When Rb₇EuFe₆O₂(PO₄)₈ [P-1, no. 2] is calculated with r2SCAN+U, the mean atoms-in-molecules (AIM) charge on Rb is 0.90 e, the mean atoms-in-molecules (AIM) charge on Eu is 2.23 e, the mean atoms-in-molecules (AIM) charge on Fe is 1.98 e, the mean atoms-in-molecules (AIM) charge on P is 3.87 e and the mean atoms-in-molecules (AIM) charge on O is -1.51 e.
When Sr₃Zn₂In₉ [Immm, no. 71] is calculated with DFT (r2SCAN), the mean atoms-in-molecules (AIM) charge on Sr is 1.34 e, the mean atoms-in-molecules (AIM) charge on Zn is -0.25 e and the mean atoms-in-molecules (AIM) charge on In is -0.39 e.
When lanthanum sesquichloride [C2/m, no. 12] is calculated with r2SCAN+rVV10, the mean atoms-in-molecules (AIM) charge on La is 1.16 e and the mean atoms-in-molecules (AIM) charge on Cl is -0.77 e.
We ran DFT (r2SCAN) on K2YNb5O15 [P4/mbm] and found that its mean atoms-in-molecules (AIM) charge on K is 0.88 e, its mean atoms-in-molecules (AIM) charge on Y is 2.31 e, its mean atoms-in-molecules (AIM) charge on Nb is 2.93 e and its mean atoms-in-molecules (AIM) charge on O is -1.25 e.
We ran r2SCAN+rVV10 on C10H11Cl4CuN3 [P-1] and found that its mean atoms-in-molecules (AIM) charge on Cu is 0.97 e, its mean atoms-in-molecules (AIM) charge on C is 0.31 e, its mean atoms-in-molecules (AIM) charge on N is -1.35 e, its mean atoms-in-molecules (AIM) charge on H is 0.23 e and its mean atoms-in-molecules (AIM) charge on Cl is -0.64 e.
We ran DFT (r2SCAN) on TaV₂Ga [P4/mmm, no. 123] and found that its mean atoms-in-molecules (AIM) charge on Ta is -0.13 e, its mean atoms-in-molecules (AIM) charge on V is 0.49 e and its mean atoms-in-molecules (AIM) charge on Ga is -0.86 e.
We ran DFT (r2SCAN) on Y₇GeS₅ [Cmcm, no. 63] and found that its mean atoms-in-molecules (AIM) charge on Y is 1.57 e, its mean atoms-in-molecules (AIM) charge on Ge is -2.39 e and its mean atoms-in-molecules (AIM) charge on S is -1.72 e.
When Cu6Se2S [C2/m] is calculated with DFT (r2SCAN), the mean atoms-in-molecules (AIM) charge on Cu is 0.35 e, the mean atoms-in-molecules (AIM) charge on Se is -0.59 e and the mean atoms-in-molecules (AIM) charge on S is -0.89 e.
When RhPt₂Al₃ [P4/mmm, no. 123] is calculated with DFT (r2SCAN), the mean atoms-in-molecules (AIM) charge on Rh is -2.17 e, the mean atoms-in-molecules (AIM) charge on Pt is -2.10 e and the mean atoms-in-molecules (AIM) charge on Al is 2.13 e.
When ScMgPtZn [F-43m, no. 216] is calculated with DFT (r2SCAN), the mean atoms-in-molecules (AIM) charge on Sc is 1.58 e, the mean atoms-in-molecules (AIM) charge on Mg is 1.59 e, the mean atoms-in-molecules (AIM) charge on Pt is -2.41 e and the mean atoms-in-molecules (AIM) charge on Zn is -0.75 e.
When Ca₄Au₃Ge [Pmm2, no. 25] is calculated with DFT (r2SCAN), the mean atoms-in-molecules (AIM) charge on Ca is 1.39 e, the mean atoms-in-molecules (AIM) charge on Au is -1.40 e and the mean atoms-in-molecules (AIM) charge on Ge is -1.38 e.
We ran DFT (r2SCAN) on Sc3Zn3Ga2 [Cmcm] and found that its mean atoms-in-molecules (AIM) charge on Sc is 1.51 e, its mean atoms-in-molecules (AIM) charge on Zn is -0.84 e and its mean atoms-in-molecules (AIM) charge on Ga is -1.00 e.